[r2SCAN+rVV10] non-crystalline Al2O3 with 7.2 OH nm⁻², on which O-H* + MoO2Br2 → O-MoO2Br* + HBr has taken place, H2 adsorbed, 1.11 nm² supercell (remark: one patch of a glass that a learned potential made; the slab has a lower form): nearest-neighbour distance from the molecule's H to surface O = 2.48 Å, net Bader charge of the adsorbed molecule = 0.00 e
[r2SCAN+rVV10] amorphous Ta2O5 with 4.7 OH per nm², carrying the product of O-H* + RuCpEt(CO)2 → O-Ru(C5H5)(CO)2* + C2H6, H2 adsorbed, 1.27 nm² cell (remark: one patch of a glass that a learned potential made; the slab has a lower form): nearest-neighbour distance from the molecule's H to surface O = 2.66 Å, net Bader charge of the adsorbed molecule = 0.00 e
[r2SCAN+rVV10] dried a-SiO2 with strained, exposed Si sites and 1.4 free OH/nm², H2 adsorbed on a full inhibitor layer of aniline (bound by aniline → C6H6N* + H*; 1.4 per nm²), 1.45 nm² supercell (remark: one patch of a glass that a learned potential made; the slab has a lower form): nearest-neighbour distance from the molecule's H to surface O = 2.62 Å, net Bader charge of the adsorbed molecule = 0.00 e
[r2SCAN+rVV10] amorphous MoO3 with 4.1 OH per nm² (a model of molybdenum's native oxide), carrying the product of O-H* + Ru(EtCp)(NC4H4) → O-Ru(EtCp)* + pyrrole, H2 adsorbed, 1.46 nm² supercell (remark: one patch of a glass that a learned potential made; the precursor's own reaction is doubtful): nearest-neighbour distance from the molecule's H to surface O = 2.88 Å, net Bader charge of the adsorbed molecule = 0.01 e
[r2SCAN+rVV10] bare TiN(100), H2 adsorbed on a full inhibitor layer of HCOOH (bound by HCOOH → CHO2* + ½ H2; 5.6 per nm²), 1.78 nm² cell: nearest-neighbour distance from the molecule's H to surface O = 2.74 Å, net Bader charge of the adsorbed molecule = 0.00 e
[r2SCAN+rVV10] amorphous WO3 with 4.1 OH per nm² (a model of tungsten's native oxide), carrying the product of O-H* + Ru(acac)3 → O-Ru(acac)2* + Hacac, H2 adsorbed, 1.46 nm² supercell (remark: one patch of a glass that a learned potential made; the precursor's own reaction is doubtful): nearest-neighbour distance from the molecule's H to surface O = 2.55 Å, net Bader charge of the adsorbed molecule = 0.00 e
[r2SCAN+rVV10] amorphous HfO2 with 6.7 OH per nm² after the reaction O-H* + Ru(EtCp)(NC4H4) → O-Ru(EtCp)* + pyrrole, H2 adsorbed, 1.19 nm² supercell (remark: one patch of a glass that a learned potential made): nearest-neighbour distance from the molecule's H to surface O = 2.49 Å, net Bader charge of the adsorbed molecule = 0.00 e
[r2SCAN+rVV10] OH-terminated disordered RuO2 layer on Ru(0001) at 3.8 OH/nm², modelling native ruthenium oxide, bis(ethylcyclopentadienyl)ruthenium adsorbed on a full inhibitor layer of aniline (bound by aniline + OH* → C6H6N* + H2O; 3.8 per nm²), less one molecule per cell,, 1.57 nm² supercell (remark: one patch of a glass that a learned potential made): nearest-neighbour distance from the molecule's H to surface O = 2.25 Å, precursor Ru height above the top non-hydrogen atom of the undisturbed layer = -1.4 Å, net Bader charge of the adsorbed molecule = 0.08 e
[r2SCAN+rVV10] β-Si3N4(0001) with 6.0 OH and 6.0 NH per nm², carrying the product of O-H* + RuCpEt(CO)2 → O-Ru(C5H5)(CO)2* + C2H6, H2 adsorbed, 1.50 nm² supercell (remark: the slab has a lower form): nearest-neighbour distance from the molecule's H to surface O = 2.70 Å, net Bader charge of the adsorbed molecule = 0.00 e